DFT results

At the r2SCAN meta-GGA level, a (101)-oriented surface of Zr2Nb2Pd (space group I4/mmm, #139) (6.5 Å film) shows a work function of 3.23 eV.
According to r2SCAN meta-GGA, a (10-10) slab of Fe3Sn (about 9 Å thick, with Ga for the outermost Sn) has a work function of 4.66 eV.
At the SOGGA level, the (001) surface of NbWMo2C2 (space group P21) (6.1 Å film) shows a work function of 3.93 eV.
According to HSE06 hybrid DFT, a (010)-oriented surface of MnAl2 (space group Fddd, #70) (5.9 Å film) (remark: doubtful) has a work function of 4.66 eV.
According to r2SCAN meta-GGA, a (11-20)-oriented surface of Ni3InBi (space group P-6m2, #187) (6.4 Å film) has a work function of 4.42 eV.
At the r2SCAN meta-GGA level, a (10-10)-oriented surface of Zr3CoAl3Sn2 (space group P-62m, #189) (12.1 Å film) shows a work function of 3.77 eV.
At the r2SCAN meta-GGA level, a (110)-oriented surface of Ca2Bi3 (space group C2/m, #12) (12.0 Å film) shows a work function of 3.84 eV.
According to r2SCAN+SOC, a (110)-oriented surface of LaYRuPd (space group F-43m, #216) (7.4 Å film) has a work function of 3.30 eV.